Calculated properties

Within r2SCAN+rVV10, C12H9I2N3Pb in Cc is found to have a splitting of the top two valence bands of 0.11 eV. Ru₂Ca₃O₇ in P2/c was studied in DFT (r2SCAN), where its average Ca Bader charge equals 1.60 e, its average Ru Bader charge equals 1.83 e and its average O Bader charge equals -1.21 e. La4C7 in P21/c was studied in DFT (r2SCAN), where its average La Bader charge equals 1.78 e and its average C Bader charge equals -1.02 e. Within DFT (r2SCAN), VTa₂B₄ in Immm is found to have a ħω_p (intraband, unscreened) of 5.27 eV, a minimum Drude plasma frequency over polarization directions of 4.97 eV, a lowest bulk plasmon energy of 23.72 eV, an αs (opaque sample) of 42 %, a visible transmittance T_vis at a film thickness of 10 nm of 24 % and a width of the hyperbolic frequency range of 0.00 eV. Ga₃InBa₃ in C2/m was studied in DFT (r2SCAN), where its EFG tensor eigenvalue Vzz for In equals -3.04 ×10²¹ V/m², its electric field gradient asymmetry η at the indium nucleus equals 0.79, its magnitude of e²qQ/h at the In site equals 56.7 MHz and its max. NQR freq. (In) equals 8.95 MHz. Within DFT (r2SCAN), AuIr₂Y₄ in R3̄m is found to have a n(Y 4d) per atom summed over filled states of 2.1, an Y 4d-band center vs. EF (occupied states) of -2.42 eV, a n(Ir 5d) per atom summed over filled states of 8.1, an Ir 5d-band center vs. EF (occupied states) of -2.61 eV, a n(Au 5d) per atom summed over filled states of 9.5 and an Au 5d-band center vs. EF (occupied states) of -5.42 eV. Within DFT (r2SCAN), CaMg14Sn in Amm2 is found to have an EFG tensor eigenvalue Vzz for Ca of 1.14 ×10²¹ V/m², an electric field gradient asymmetry η at the calcium nucleus of 0.76, a magnitude of e²qQ/h at the Ca site of 1.13 MHz, a max. NQR freq. (Ca) of 0.227 MHz, an EFG tensor eigenvalue Vzz for Sn of -16.3 ×10²¹ V/m² and an electric field gradient asymmetry η at the tin nucleus of 0.38. Within DFT (r2SCAN), Ba2MgAu in Amm2 is found to have a volume-normalised absorption cross-section of a small spherical particle in water over 400–700 nm of 43 μm²/μm³ and a volume-normalised absorption cross-section of a small spherical particle in water over 700–1350 nm of 5.5 μm²/μm³. SmNdO₂Cl₂ in P4mm was studied in hybrid DFT (HSE06) (remark: 4f levels left out), where its calculated direct band gap equals 6.12 eV. CsPdTe in C2/m was studied in r2SCAN+rVV10, where its reflectance at 450 nm equals 22 %, its reflectance at 550 nm equals 15 %, its reflectance at 633 nm equals 25 % and its reflectance at 650 nm equals 27 %. GaCrTiO6 in P42nm was studied in r2SCAN+U, where its magnetic moment equals 0.11 μ_B/atom. Mn in Im-3m was studied in DFT (r2SCAN), where its ħω_p (intraband, unscreened) equals 5.94 eV, its lowest bulk plasmon energy equals 6.32 eV, its αs (opaque sample) equals 47 %, its visible transmittance T_vis at a film thickness of 10 nm equals 44 % and its absorptive part ε2 of the interband dielectric function averaged from 800 to 2500 nm equals 4.6.